DFT results

amorphous SiO2 with 4.1×10¹⁴ OH/cm², reaction C6H12BO3* + H* → C6H13BO3 at a full inhibitor layer of pinacolborane (bound by HBpin + H* → BC6H12O2* + H2; 2.8 per nm²), 1.45 nm² supercell / transition-state theory on rev-vdW-DF2//r2SCAN+rVV10 (remark: r2SCAN+rVV10 missed its lab check on layers' densities and losses; one patch of a glass that a learned potential made; the loss may only thin the layer; the reference surface relaxed to a lower form; the slab has a lower form) / log10 of the net rate per site in s⁻¹, ignoring competing reactions (150 °C): -6.2 / log10 of the net rate per site in s⁻¹, ignoring competing reactions (250 °C): -2.6 / log10 of the net rate per site in s⁻¹, ignoring competing reactions (350 °C): -0.2 / log10 of the net rate per site in s⁻¹, ignoring competing reactions (450 °C): 1.5